DFT results

At the r²SCAN level, orthorhombic Nd$_{6}$Zn$_{5}$ [Immm, no. 71] shows a width of the hyperbolic range of photon energy of 0.00 eV, a chroma C* of 3, a lightness L* of 80, a redness a* of -1, a yellowness b* of 3 and a least plasma energy over polarisations of 2.72 eV.